DFT results

formula & space group & case & theory & result \\
\hline
gray tin (Sn) & - & (110) surface, hydrogen-terminated film, 11.5 Å thick & DFT (PBE) & ionisation energy 4.45 eV \\
CsTlClI(110) surface & No. 99 & 6.8 Å thick & HSE06@PBE & EA 1.35 eV \\